First-principles data

Zr3O in Cmmm by r²SCAN → resistivity ρ at 300 K 25.3 micro-ohm cm
TiNiP in Pnma by r²SCAN → resistivity ρ at 300 K 84.7 micro-ohm cm